PET-OMat-S (machine-learned potential) gives trigonal CdSn<sub>2</sub>Cl<sub>6</sub> [P-31m] a formation energy from the elements of -1.2 eV/atom.

revPBE predicts that cubic Ag [Fm-3m] has a density of states within about 0.2 eV of the Fermi energy of 0.271 states/eV per atom and a mean Fermi speed of 14.11 10⁵ m/s.

When La2Al2O6 (R-3c) is measured, the formation enthalpy is -3588 kJ/mol (298 K). DFT-PBE gives LaAlO3 [I4/mcm] a formation energy from the elements of -3.3 eV/atom.

PET-MAD-S 1.6 (machine-learned potential) predicts that rhombohedral ordered Hg<sub>0.4</sub>Zn<sub>0.6</sub>S<sub>0.8</sub>Se<sub>0.2</sub> [R3m] has a G<sub>VRH</sub> of 22.05 GPa, an E<sub>VRH</sub> of 59.21 GPa, an elastic tensor component C<sub>11</sub> of 89.60 GPa, an elastic tensor component C<sub>12</sub> of 47.88 GPa, an elastic tensor component C<sub>13</sub> of 43.39 GPa and an elastic tensor component C<sub>33</sub> of 119.4 GPa.

DFT-PBEsol gives the neutral carbon self-interstitial (C<sub>i</sub>) in orthorhombic Sn<sub>2</sub>Si<sub>4</sub>C<sub>3</sub>Ge<sub>3</sub> [Pmm2] (24-atom cell) a largest host-atom relaxation distance of 1.378 angstrom.

DFT-PBEsol gives a boron atom occupying a carbon lattice site (B<sub>C</sub>) in tetragonal ZrNbCN [P4/mmm] (under +3.6% of biaxial strain in the (001) plane (on the ordered crystal's own axes), 1 in 8) a density of states within about 0.4 eV of the Fermi energy of 0.372 states/eV per atom.

HSE03 gives monoclinic GeSiN<sub>2</sub>O (0 1 0) [Cm] (9.0 Å film) a CBM depth below vacuum of 4.5 eV.

DFT-PBEsol predicts that a (11-20)-cut slab of SrAlGe (about 11 Å thick (on the ordered crystal's own axes)) has a calculated energy band gap of 0.0 eV.

DFT-PBEsol gives tetragonal WPt [P4/mmm] a density of states within about 0.2 eV of the Fermi energy of 0.743 states/eV per atom and a mean Fermi speed of 4.536 10⁵ m/s.

DFT-r2SCAN gives tetragonal K<sub>2</sub>Ag<sub>2</sub>TiTe<sub>4</sub> [P4<sub>2</sub>/mcm] an effective mass of electrons of 1.01 m_e.

DFT (LDA) gives a neutral hydrogen interstitial defect (H<sub>i</sub>) in hexagonal ordered In<sub>0.5</sub>Ga<sub>0.5</sub>S [P-6m2] (32-atom cell) (remark: doubtful) a net magnetic moment of the simulation cell (spin only) of 0.000 μB and a largest atomic spin magnetic moment of 0.000 μB.

DFT-PBEsol gives orthorhombic NbV<sub>2</sub>WSi<sub>8</sub> [Pmmm] a density of states within about 0.4 eV of the Fermi energy of 0.344 states/eV per atom.